Na4Au2AsP [Amm2, no. 38] by r²SCAN with spin–orbit coupling => valence spin splitting 0.00 meV, conduction spin splitting 0.00 meV, conduction spin splitting coefficient α 0.32 eV Å
C18H13Cl2NO2 [P-1, no. 2] by r²SCAN with spin–orbit coupling => valence spin splitting 0.00 meV, valence spin splitting coefficient α 0.00 eV Å, conduction spin splitting 0.00 meV, conduction spin splitting coefficient α 0.00 eV Å
Cs2K2ZnSb2 [R-3m, no. 166] by r²SCAN with spin–orbit coupling => valence spin splitting 0.00 meV, valence spin splitting coefficient α 0.00 eV Å, conduction spin splitting 0.00 meV, conduction spin splitting coefficient α 0.00 eV Å
Cs2AgBaBr5 [Cmc21] by r²SCAN with spin–orbit coupling => valence spin splitting 3 meV, valence spin splitting coefficient α 0.09 eV Å, conduction spin splitting 0.00 meV
C2H8NO3P [P2_12_12_1, no. 19] by r²SCAN with spin–orbit coupling => valence spin splitting 3 meV, conduction spin splitting 0.00 meV
Na2ZnGeO4 [Pc, no. 7] by r²SCAN with spin–orbit coupling => valence spin splitting 4 meV, conduction spin splitting 0.00 meV
Y2H2BrCl3 [P3m1] by r²SCAN with spin–orbit coupling => valence spin splitting 84 meV, conduction spin splitting 0.00 meV
Ca(OH)2 [C2/c, no. 15] by r²SCAN with spin–orbit coupling => valence spin splitting 0.00 meV, valence spin splitting coefficient α 0.00 eV Å, conduction spin splitting 0.00 meV, conduction spin splitting coefficient α 0.00 eV Å
CaAsSe3 [P2_1/c, no. 14] by r²SCAN with spin–orbit coupling => valence spin splitting 0.00 meV, valence spin splitting coefficient α 0.00 eV Å, conduction spin splitting 0.00 meV, conduction spin splitting coefficient α 0.00 eV Å
Li2ScAsSe4 [P2/m, no. 10] by r²SCAN with spin–orbit coupling => valence spin splitting 0.00 meV, valence spin splitting coefficient α 0.00 eV Å, conduction spin splitting 0.00 meV, conduction spin splitting coefficient α 0.00 eV Å
TaHPo2 [R3m] by r²SCAN with spin–orbit coupling => valence spin splitting 2 meV, conduction spin splitting 160 meV
Zr(C2O4)(OH)2 [C2/c, no. 15] by r²SCAN with spin–orbit coupling => valence spin splitting 0.00 meV, valence spin splitting coefficient α 0.00 eV Å, conduction spin splitting 0.00 meV, conduction spin splitting coefficient α 0.00 eV Å